DFT results

Ga₃Al₃N₅As (Cm), (001) biaxial strain, ε∥ = +2%, ε⊥ = 0 by DFT-PBE => avg. NN distance rNN 2.010 angstrom, shortest Ga–neighbor distance in the first coordination shell 1.991 angstrom, d_max from Ga to its first coordination shell 2.094 angstrom